Task: estimate the HISS result for a complex of an yttrium atom occupying a hafnium lattice site and a missing oxygen atom in m-hafnium oxide (on the O site with 3 Hf neighbours at a mean 2.08 Å, net spin 1 μB at charge 0 and 0 μB at charge -1) (remark: the host also self-traps holes; such values missed their lab check).
Answer: emission width at 0 K (hole capture at charge -1) 0.50 eV

Q: What does HSE06-D3(BJ)//r2SCAN+rVV10 give for the etch step (*O)3SiCl + HCl(g) → (*O)2SiCl2 + *OH (HCl breaking the Si-O back bond) on Cl/α-cristobalite SiO2(101) at a coverage of 4.9 nm⁻² (1.63 nm² cell)?
A: The calculated gap of the thin slab with its surface states (before the step) is 7.76 eV, the highest occupied level of the slab (before the step, relative to vacuum) is -9.27 eV, the lowest unoccupied level of the slab (before the step, relative to vacuum) is -1.51 eV, the calculated gap of the thin slab with its surface states (at the transition state) is 6.40 eV and the calculated gap of the thin slab with its surface states (with the products adsorbed) is 7.39 eV.

Q: What does optB88-vdW on rev-vdW-DF2 geometries give for an ordered monolayer of the carboxylic acid C13H23F3O2 (R-COOH → RCOO* + H*, R = 12,12,12-trifluorododecyl, H* on a surface anion) on bare rutile SnO2(110) (3.11 molecules per nm², 2 per cell) (remark: this kind of calculation missed its lab check; sensitive to the slab's thickness; such changes were mostly too negative)?
A: The change in work function on coating (the step in the vacuum level, with no band bending) is -0.98 eV.

Task: estimate the ωB97M-V//ωB97X-D3(BJ) result for the gas-phase ion-pair formation e⁻ + Ni(OH)(hfac) → Ni(OH)⁺ + hfac⁻ + e⁻ (hfac: hexafluoroacetylacetonato) (remark: not checked against measurements).
Answer: thermochemical threshold energy at 0 K 8.68 eV

Q: What does rev-vdW-DF2 give for the reaction Ir(CH2CHCHCH2)(Cp)* → Ir(CH2CHCCH2)(Cp)* + H* on Ir(111) precovered with 7.4 O per nm² (1.61 nm² cell)?
A: The C-H distance in the transition state (breaking bond) is 1.75 Å, the magnitude of the transition state's imaginary frequency (rigid slab) is 626 cm-1, the net Bader charge on the adsorbate in the transition state is 0.33 e and the zero-point correction to the forward barrier is -0.15 eV.

Q: What does DFT-r2SCAN give for antimony at an interstitial site in monoclinic zirconia (in the lowest form on its migration path) (remark: a rival form or path lies close; not checked against measurements)?
A: The lowest principal value of the elastic dipole (positive if it expands the crystal) (charge -1, Fermi level at the valence band top) is 23.1 eV, the middle principal value of the elastic dipole (positive if it expands the crystal) (charge -1, Fermi level at the valence band top) is 28.1 eV and the highest principal value of the elastic dipole (positive if it expands the crystal) (charge -1, Fermi level at the valence band top) is 30.4 eV.

Task: estimate the HSE06+rVV10 on r2SCAN+rVV10 geometries result for one Nb atom on free-standing monolayer InSe with one Se vacancy in the upper face (remark: the same calculation in r2SCAN+rVV10 missed its lab check).
Answer: binding energy (at its deepest site, against the free atom, positive if bound) 4.28 eV and energy relative to an adatom on the pristine sheet (at its deepest site) -1.84 eV

Q: What does DFT-r2SCAN give for a recoil event initiated on the aluminum sublattice of aluminum arsenide [F-43m] (bonded to 4 As, 144-atom cell at 0 K, kicked along [-1 1 0.2], 43° from pointing at a bonded neighbour, on a line that passes 0.6 Å from the Al atom 4.0 Å ahead, one trajectory after a recoil of 10.9 eV) (remark: not checked against measurements)?
A: The energy stored in the relaxed damage is 5.43 eV.

Q: What does DFT-r2SCAN give for the Cl-decorated (11-23)[1-100] symmetric tilt grain boundary in hcp Ru (1.21 solute atoms per nm²) (remark: this method missed its lab check)?
A: The segregation energy from its most stable site in bulk Ru (negative if bound) (most stable site) is -2.21 eV.

Task: estimate the harmonic transition-state theory on optB88-vdW//rev-vdW-DF2 result for the decomposition of SiH3CH2CHCH2* into SiH2CH2CHCH2* and H* over Ni/Si-terminated NiSi(010) (lattice constants ordered b < a < c) (remark: the same calculation in rev-vdW-DF2 missed its lab check on barriers).
Answer: log10 of the forward rate constant in s⁻¹ (200 °C) 12.2, log10 of the forward rate constant in s⁻¹ (300 °C) 12.4, log10 of the forward rate constant in s⁻¹ (400 °C) 12.5, log10 of the backward rate constant in s⁻¹ (300 °C, per site at unit coverages) 9.4 and log10 of the reaction probability per collision from the gas (300 °C) 0.0

Task: estimate the HISS result for a complex of a vanadium atom occupying a silicon lattice site and a missing carbon atom in 4H-silicon carbide (on the hexagonal site of C and the hexagonal site of Si, net spin 0 μB at charge -1 and 1 μB at charge -2, in a metastable form at charge -2) (remark: from an extrapolated curve; such barriers missed their lab check, and real ones can be far lower).
Answer: classical capture barrier from the configuration-coordinate curves (electron capture at charge -1) 0.08 eV

Q: What does HSE06-D3(BJ)//r2SCAN+rVV10 give for the reaction O-H* + BMe3 → O-BMe2* + CH4 (first ligand exchange) on hydroxylated α-Al2O3(0001), with 15.3 bridging OH per nm² (1.37 nm² cell) (remark: not checked against measurements)?
A: The adsorption energy before reaction (negative if bound) is -0.55 eV, the reaction energy (from the separated reactants to the separated products) is -1.29 eV, the reaction energy (from the separated reactants to the adsorbed products, before desorption) is -1.50 eV and the desorption energy of the gaseous product is 0.21 eV.